DFT results

compound  symmetry  theory  remark  maximum zone-center phonon frequency (no LO-TO splitting) [1/cm]
bismuth(I) bromide  C2/m  r²SCAN+rVV10  without LO-TO splitting  145